ZnMg2CdSe4 [P-42m] | HSE06 (remark: doubtful: it includes the strain energy of another functional's geometry) | enthalpy of mixing ΔH_mix from the P-43m end members CdZn3Se4 and CdMg3Se4: 4.568 meV per atom